1. AgTaTeO6 (space group P-31c): r²SCAN electron mass (in the ab plane) 0.45 m_e, electron mass (along c) 8.0 m_e
2. monoclinic RbCuCl4 (space group C2/c): r²SCAN+rVV10 electron mass (at 10° from the normal to the bc plane) 1.3 m_e, electron mass (at 10° from c) 5.5 m_e, electron mass (along b) 8.3 m_e
3. monoclinic SnTeSe4 (space group C2/m): r²SCAN+rVV10 electron mass (at 2° from the normal to the ab plane) 0.27 m_e, electron mass (along b) 0.49 m_e, electron mass (at 2° from a) 0.52 m_e
4. CuRhF6 (space group P-31c): r²SCAN electron mass (in the ab plane) 6.3 m_e, electron mass (along c) 2.3 m_e
5. trigonal CsGaNpBr6 (space group P312): r²SCAN+rVV10 electron mass (in the ab plane) 34 m_e, electron mass (along c) 21 m_e
6. EuCoO3 (space group Pnma): r²SCAN+U electron mass (along b) 5.4 m_e, electron mass (along c) 5.7 m_e, electron mass (along a) 8.3 m_e
7. rhombohedral LiMgSeI (space group R3m): r²SCAN+rVV10 electron mass (in the ab plane) 0.25 m_e, electron mass (along c) 0.29 m_e
8. SO2Cl2 (space group Fdd2): r²SCAN+rVV10 electron mass (along c) 1.2 m_e, electron mass (along b) 1.9 m_e, electron mass (along a) 3.1 m_e
9. C12H7FeNO3S3 (space group P21): r²SCAN+rVV10 electron mass (normal to the ab plane) 2.0 m_e, electron mass (along a) 3.6 m_e, electron mass (along b) 4.0 m_e
10. tetragonal Nd4Si2O7S3 (space group I41/amd): r²SCAN electron mass (in the ab plane) 3.4 m_e, electron mass (along c) 1.1 m_e
11. CsTl2LaF6 (space group R3): r²SCAN electron mass (in the ab plane) 0.69 m_e, electron mass (along c) 0.59 m_e
12. monoclinic Tl2PbCl8 (space group C2/m): r²SCAN+rVV10 electron mass (at 7° from a) 0.39 m_e, electron mass (along b) 0.66 m_e, electron mass (at 7° from the normal to the ab plane) 2.5 m_e